Al3Cu3Ni in R3m, rhombohedral | HSEsol | N(E) within ~0.2 eV of EF: 0.263 states/eV per atom
Rh5Sn in Cmmm | r2SCAN | N(E) within ~0.2 eV of EF: 1.142 states/eV per atom
rock-salt NNp, (001) facet, 4.8 Å slab | r2SCAN | N(E) within ~0.2 eV of EF: 1.260 states/eV per atom | spin polarisation in the vicinity of the Fermi level: 94.11 % | maximum local spin moment: 3.706 μB
AuInMg, (110)-oriented slab, ca. 9 Å thick, outermost gold exchanged for silver | vdW-DF3-opt1 | N(E) within ~0.2 eV of EF: 0.434 states/eV per atom
Nb2Ru3Y in P4/mmm, tetragonal, (110) facet, 6.7 Å slab | HSE06 | N(E) within ~0.2 eV of EF: 0.590 states/eV per atom
BaCa6 in R-3, rhombohedral, (11-20) facet, 8.2 Å slab | PBEsol | N(E) within ~0.2 eV of EF: 1.512 states/eV per atom
CrGe in P6/mmm, (10-10) surface, 10.0 Å film | HISS | N(E) within ~0.2 eV of EF: 0.275 states/eV per atom
Al2BaSn2 in P4/nmm, tetragonal, (100) facet, 7.6 Å slab | PBEsol (remark: doubtful) | N(E) within ~0.2 eV of EF: 0.355 states/eV per atom
TaSnSe2 in P63/mmc, (11-20) surface, 8.5 Å film | rev-vdW-DF2 (remark: doubtful) | N(E) within ~0.2 eV of EF: 0.342 states/eV per atom
HfPt2Au, (110) film, about 12 Å thick | PBEsol | N(E) within ~0.2 eV of EF: 0.343 states/eV per atom
Co3Ni2Al5 in P4/mmm, (110) surface, 8.0 Å film | r2SCAN | N(E) within ~0.2 eV of EF: 0.603 states/eV per atom
MnPdTe2 in R3m, rhombohedral, 2D slab, 2-layer | r2SCAN+rVV10 | N(E) within ~0.2 eV of EF: 0.438 states/eV per atom | spin polarisation in the vicinity of the Fermi level: 26.54 % | maximum local spin moment: 4.130 μB
CoNbRu, (11-20)-oriented slab, ca. 8 Å thick, outermost cobalt exchanged for aluminum | HSE06 | N(E) within ~0.2 eV of EF: 0.438 states/eV per atom
Nb2RuTa2 in I4/mmm, tetragonal, (110) facet, 6.8 Å slab | vdW-DF3-opt1 | N(E) within ~0.2 eV of EF: 0.942 states/eV per atom
CaPtPdIn in F-43m, (110) surface, 7.1 Å film | PBEsol | N(E) within ~0.2 eV of EF: 0.424 states/eV per atom
C12Li in P6/mmm, hexagonal, 2D slab, 2-layer | LDA | N(E) within ~0.2 eV of EF: 0.139 states/eV per atom
CuIr4RuW2 in P3m1, trigonal | HSE06 | N(E) within ~0.2 eV of EF: 0.552 states/eV per atom
CN2Nb2Ti in I4/mmm, tetragonal | HISS | N(E) within ~0.2 eV of EF: 0.257 states/eV per atom
MnGaB in Cmmm, (110) surface, 8.3 Å film | r2SCAN | N(E) within ~0.2 eV of EF: 0.349 states/eV per atom | spin polarisation in the vicinity of the Fermi level: 3.82 % | maximum local spin moment: 2.879 μB
CrZn4 in I4/m | HSE06 | N(E) within ~0.2 eV of EF: 0.235 states/eV per atom | spin polarisation in the vicinity of the Fermi level: -20.98 % | maximum local spin moment: 3.942 μB
Ca3Ge4Zn2 in C2/m, monoclinic | HSE06 | N(E) within ~0.2 eV of EF: 0.152 states/eV per atom
NbSe5 in Cmcm, orthorhombic, 2D slab, 2-layer | BEEF-vdW | N(E) within ~0.2 eV of EF: 0.324 states/eV per atom
CoIrTi6 in I4/mmm, tetragonal, (100) facet, 4.3 Å slab | PBEsol | N(E) within ~0.2 eV of EF: 1.269 states/eV per atom | maximum local spin moment: 0.000 μB
Au2InMg4 in R-3m, rhombohedral, (10-11) facet, 7.9 Å slab | r2SCAN (remark: doubtful) | N(E) within ~0.2 eV of EF: 0.317 states/eV per atom